First-principles data

Compound  Symmetry  Functional  Result
Tl2AgBSe4  No. 2  r²SCAN with spin-orbit coupling  spin splitting at the valence edge in r2SCAN 0.000 meV; Rashba coefficient of the valence edge in r2SCAN 0.00 eV Å; spin splitting at the conduction edge in r2SCAN 0.000 meV; Rashba coefficient of the conduction edge in r2SCAN 0.00 eV Å; valley splitting of the valence edge in r2SCAN 0.000 meV
Li3VO4  P63mc  r²SCAN with spin-orbit coupling  spin splitting at the valence edge in r2SCAN 0.000 meV; Rashba coefficient of the valence edge in r2SCAN 0.00 eV Å; spin splitting at the conduction edge in r2SCAN 0.000 meV; valley splitting of the valence edge in r2SCAN 0.000 meV
Ag3Au5S4  No. 1  r²SCAN with spin-orbit coupling  spin splitting at the valence edge in r2SCAN 30 meV; spin splitting at the conduction edge in r2SCAN 75 meV; valley splitting of the valence edge in r2SCAN 0.000 meV
Cs4Li2In2Pb7  No. 5  r²SCAN with spin-orbit coupling  spin splitting at the valence edge in r2SCAN 77 meV; spin splitting at the conduction edge in r2SCAN 45 meV; Rashba coefficient of the conduction edge in r2SCAN 0.63 eV Å; share of the conduction edge's spins on one axis in r2SCAN 90 %; overall share of the conduction edge's spins on one axis in r2SCAN 55 %
Lu2InF7  No. 35  r²SCAN with spin-orbit coupling  spin splitting at the valence edge in r2SCAN 0.000 meV; Rashba coefficient of the valence edge in r2SCAN 0.01 eV Å; spin splitting at the conduction edge in r2SCAN 0.000 meV; Rashba coefficient of the conduction edge in r2SCAN 0.03 eV Å; valley splitting of the valence edge in r2SCAN 0.000 meV
Tl3NbTe4  No. 217  r²SCAN with spin-orbit coupling  spin splitting at the valence edge in r2SCAN 0.000 meV; spin splitting at the conduction edge in r2SCAN 130 meV; Rashba coefficient of the conduction edge in r2SCAN 1.40 eV Å; share of the conduction edge's spins on one axis in r2SCAN 100 %; overall share of the conduction edge's spins on one axis in r2SCAN 33 %
PdRhSe2I2  No. 12  r²SCAN with spin-orbit coupling  spin splitting at the valence edge in r2SCAN 0.000 meV; Rashba coefficient of the valence edge in r2SCAN 0.00 eV Å; spin splitting at the conduction edge in r2SCAN 0.000 meV; Rashba coefficient of the conduction edge in r2SCAN 0.00 eV Å; valley splitting of the valence edge in r2SCAN 0.000 meV
Pb2ZnF6  No. 42  r²SCAN with spin-orbit coupling  spin splitting at the valence edge in r2SCAN 0.000 meV; Rashba coefficient of the valence edge in r2SCAN 0.03 eV Å; spin splitting at the conduction edge in r2SCAN 192 meV; valley splitting of the valence edge in r2SCAN 0.000 meV
Ba2Ge  No. 62  r²SCAN with spin-orbit coupling  spin splitting at the valence edge in r2SCAN 0.000 meV; Rashba coefficient of the valence edge in r2SCAN 0.00 eV Å; spin splitting at the conduction edge in r2SCAN 0.000 meV; Rashba coefficient of the conduction edge in r2SCAN 0.00 eV Å; valley splitting of the valence edge in r2SCAN 0.000 meV
TlS  C2  r²SCAN with spin-orbit coupling  spin splitting at the valence edge in r2SCAN 2 meV; Rashba coefficient of the valence edge in r2SCAN 0.12 eV Å; share of the valence edge's spins on one axis in r2SCAN 90 %; overall share of the valence edge's spins on one axis in r2SCAN 90 %; spin splitting at the conduction edge in r2SCAN 119 meV
TlCaI3  No. 63  r²SCAN with spin-orbit coupling  spin splitting at the valence edge in r2SCAN 0.000 meV; Rashba coefficient of the valence edge in r2SCAN 0.00 eV Å; spin splitting at the conduction edge in r2SCAN 0.000 meV; Rashba coefficient of the conduction edge in r2SCAN 0.00 eV Å; valley splitting of the valence edge in r2SCAN 0.000 meV
Rb3InSn4  No. 63  r²SCAN with spin-orbit coupling  spin splitting at the valence edge in r2SCAN 0.000 meV; Rashba coefficient of the valence edge in r2SCAN 0.00 eV Å; spin splitting at the conduction edge in r2SCAN 0.000 meV; Rashba coefficient of the conduction edge in r2SCAN 0.00 eV Å; valley splitting of the valence edge in r2SCAN 0.000 meV